{"formula": "intermetallic Rb2KBi", "sg": "P63/mmc", "xc": "r2SCAN+rVV10", "E_f [eV/atom]": -0.50}
{"formula": "rubidium tin arsenide (RbSnAs)", "sg": "P63mc", "xc": "r2SCAN+rVV10 shifted to the HSE06 gap", "refractive index in the long-wavelength limit": 3.05, "optical permittivity ε_opt": 9.29, "real refractive index (589 nm)": 3.67, "double refraction at long wavelengths": 0.326, "double refraction for 589 nm light": 1.177, "photon energy at which the direct absorption coefficient reaches 1 μm⁻¹ [eV]": 0.95}
{"formula": "strontium bismuth telluride (Sr4BiTe3)", "sg": "Pm-3m", "xc": "r2SCAN+rVV10", "bulk modulus −V(∂P/∂V) [GPa]": 34.6}
{"formula": "C17H10F4N2", "sg": "P-1", "xc": "HSE", "computed band gap E_g [eV]": 2.89}